Simulation summary

A surface In atom (bonded to 5 O, and to N of the adsorbate; 1.0 Å below the adsorbate-free surface's top heavy atom; one of 2 alike) beside intact adsorbed HfCp(NMe2)3 on (111)-oriented bixbyite In2O3 with a bare surface (coverage 0.56 × 10¹⁴ cm⁻²) was studied in PBEsol ΔSCF on r²SCAN+rVV10 geometries (remark: its lab check passed, but had no case like this; its calibration, in a metal, may not carry over; at best metastable, as a reacted form is lower), where its In 3d5/2 binding energy (referenced to the vacuum level of the adsorbate-free surface, calibrated to one measured line) equals 449.38 eV.